[PBEsol] CuAl2 in I4/mcm, tetragonal, F atoms dispersed at random in the lattice interstices, 6.2 defects per 100 lattice sites: minimum F–F nearest-neighbor distance = 4.25 Å, closest F···Cu contact = 3.16 Å, closest F···Al contact = 1.78 Å, minimum Cu–Cu nearest-neighbor distance = 2.43 Å, closest Cu···Al contact = 2.46 Å, minimum Al–Al nearest-neighbor distance = 2.62 Å